Simulation summary

rVV10 gives Sn2O3 (C2/m) an energy of formation of -1.57 eV per atom.
r²SCAN predicts that orthorhombic InCo₃Mg₂ (Cmmm) (keeping the Mg₂Rh₃In lattice) has a net moment of 0.83 μB per atom.